Calculated properties

compound & space group & functional & ΔH_mix relative to MgAg2SnTe4 (I-42m) and MgAg2SnSe4 (I-42m) [meV/atom] \\
\hline
monoclinic MgAg2SnTeSe3 & No. 8 & DFT-PBEsol & 5.313 \\